Mg4ZnCd3Te8 in R3m by GGA-PBEsol → elastic constant C33 63.81 GPa, elastic constant C44 11.57 GPa, highest zone-centre vibration of the computed cell 271.0 cm⁻¹, energy of mixing from MgCdTe2 and MgZnTe2 in the R3m structure 1.146 meV/atom